{"formula": "SeO2", "sg": "P42/mbc", "xc": "HSE06+D3", "calculated least direct gap [eV]": 5.46, "density [g/cm³]": 4.27, "energy above competing phases [meV/atom]": -202, "measured": "density 4.161 g/cm³ (downeyite, X-ray)"}
{"formula": "SrMnSbO6", "sg": "#149", "xc": "DFT (r2SCAN)", "formation energy [eV/atom]": -2.00}
{"formula": "Pt3SnO8", "sg": "P2/m", "case": "temperature: 300, mass of: Sn, mass: 178.5", "xc": "Boltzmann equation in r²SCAN, with Sn's mass set to 178.5", "mean lattice thermal conductivity at 300 K by the Boltzmann equation in r2SCAN, with one element's mass changed [W/(m K)]": 50.64, "lattice thermal conductivity in its best direction at 300 K by the Boltzmann equation in r2SCAN, with one element's mass changed [W/(m K)]": 100.36, "lattice thermal conductivity in its worst direction at 300 K by the Boltzmann equation in r2SCAN, with one element's mass changed [W/(m K)]": 12.45, "ratio of the best direction's lattice thermal conductivity to the worst's at 300 K by the Boltzmann equation in r2SCAN, with one element's mass changed": 8.06, "mean lattice thermal conductivity with one isotope of each element at 300 K by the Boltzmann equation in r2SCAN, with one element's mass changed [W/(m K)]": 52.75, "mean width of the phonons, as a share of their frequency, at 300 K by the Boltzmann equation in r2SCAN, with one element's mass changed [%]": 0.39}
{"formula": "(111) Sc15Sb17S48 surface", "sg": "#1", "xc": "DFT (r2SCAN)", "remark": "perhaps lowered by a distortion", "surface energy [J/m2]": 0.49}
{"formula": "Cd2AuAlS4", "sg": "I-42m", "xc": "DFT (r2SCAN)", "formation energy [eV/atom]": -0.76}
{"formula": "MgAl6SiSb8", "sg": "P-42m", "xc": "a learned potential, Reuss's bound at 300 K, on a structure that the potential relaxed and DFT didn't", "Reuss bulk modulus at 300 K by a learned potential [GPa]": 55.7}
{"formula": "strontiofluorite (strontium fluoride)", "xc": "r²SCAN+rVV10", "calculated band gap [eV]": 7.52}
{"formula": "CaIn2Te3", "sg": "#164", "case": "spin-orbit: if heavy", "xc": "the Boltzmann equation for a metal (r²SCAN, scaled by Ziman's formula, with PBEsol's spin-orbit correction)", "phonon-limited resistivity at 77 K by Ziman's formula in r2SCAN, with any correction for spin-orbit coupling [μΩ cm]": 45.02}
{"formula": "ScBeB4", "sg": "#65", "xc": "DFT (r2SCAN)", "bulk modulus [GPa]": 195}
{"formula": "Rh4Si3As", "sg": "#36", "case": "start: r²SCAN", "xc": "G0W0@r²SCAN", "lifetime of electrons at 2 eV by G0W0 [fs]": 9.9, "inelastic mean free path of electrons at 2 eV by G0W0 [nm]": 3.9, "lifetime of holes at 2 eV by G0W0 [fs]": 7.5, "inelastic mean free path of holes at 2 eV by G0W0 [nm]": 1.3, "inelastic mean free path of electrons at 5 eV by G0W0 [nm]": 1.1}
{"formula": "Pa2Fe3Co", "sg": "P63/mmc", "xc": "r²SCAN, for the best-conducting or the mean polarisation", "remark": "above a zero of ε1 at 0.43 eV that is too damped to count", "energy of the lowest plasmon for the best-conducting or the mean polarisation [eV]": 15.37}
{"formula": "V3Mo3C5", "sg": "Cm", "xc": "DFT (r2SCAN)", "bulk modulus [GPa]": 252}
{"formula": "α-bismuth tetratitanate", "xc": "r²SCAN+rVV10", "calculated band gap [eV]": 2.54, "measured": "optical gap 3.24 eV (monoclinic, powder, UV-Vis diffuse reflectance)"}
{"formula": "Cd2AsP", "sg": "P21/c", "xc": "r²SCAN+rVV10", "formation energy [eV/atom]": -0.14}
{"formula": "La7Pt3", "sg": "#186", "xc": "DFT (r2SCAN)", "mean ε2 of the transitions between bands from 800 to 2500 nm": 53.2, "mean absorption of a small sphere in water from 700 to 1350 nm [μm² per μm³]": 4.4, "mean absorption of a small sphere in water from 400 to 700 nm [μm² per μm³]": 27.6}
{"formula": "YAgTe2", "sg": "#156", "case": "temperature: 300", "xc": "Boltzmann equation in PET-MAD, on a structure that the potential relaxed and DFT didn't", "share of the lattice thermal conductivity that is tunnelling between modes at 300 K by the Boltzmann equation in a learned potential [%]": 10.56, "share of the heat-carrying phonons' scattering that is by four-phonon collisions at 300 K by the Boltzmann equation in a learned potential [%]": 14.9, "free path beyond which half of the heat is carried at 300 K by the Boltzmann equation in a learned potential [nm]": 20.1, "lattice thermal conductivity along a at 300 K by the Boltzmann equation in a learned potential [W/(m K)]": 1.23, "lattice thermal conductivity along b at 300 K by the Boltzmann equation in a learned potential [W/(m K)]": 1.23, "lattice thermal conductivity along c at 300 K by the Boltzmann equation in a learned potential [W/(m K)]": 0.65}